Computed values

- TaNb2WP4 [Pmm2], Hf substituting for Nb (site 2 of 2), 1 in 8: DFT-PBEsol substitution energy E$_{sub}$ -0.29 eV
- cubic Ge$_{2}$In$_{2}$O$_{7}$, Ni at the In position, 1 in 8: DFT (r2SCAN) substitution energy E$_{sub}$ 3.43 eV